First-principles data

Calculations on a (001)-oriented silicon-II surface (7.2 Å thick) with PBEsol yield a surface energy of 1.20 J/m2. Experimentally, Si (Fd-3m) has a surface energy of 1.23 J/m² ({111} implied).

Calculations on a (11-20)-oriented O1 Te2 Y2 surface [P-6m2, No. 187] (8.0 Å thick) with r2SCAN (remark: doubtful: it includes the strain energy of another functional's geometry) yield a surface energy of 0.26 J/m2.